First-principles data

An O atom (bonded to 2 In and 1 Zn; to 2 In, 1 Ga and 1 Zn without the defect; 2.65 Å from the defect) at an O vacancy (charge 0; the missing O was bonded to 2 In, 1 Ga and 1 Zn; nearest metals Zn at 1.5 Å, In at 1.9 Å, Ga at 2.1 Å, In at 3.0 Å and Ga at 3.6 Å) in amorphous InGaZnO4 (cooled at 3 K/ps) was studied in HSE06 on r2SCAN geometries (remark: such values missed their lab check; a learned potential made the glass; includes a lasting rearrangement of the glass; the sign means little, as η is near 1), where its ¹⁷O quadrupolar coupling constant C_Q equals -3.16 MHz.